Computed values

A Zn atom (bonded to 4 O at 1.93 to 2.08 Å) in amorphous InGaZnO4 of low density (5.53 g/cm³) (defect-free, quenched sample 6) was studied in r2SCAN with semicore states (remark: such values missed their lab check; a learned potential made the glass; the sign means little, as η is near 1), where its quadrupole coupling C_Q of ⁶⁷Zn equals 22.3 MHz.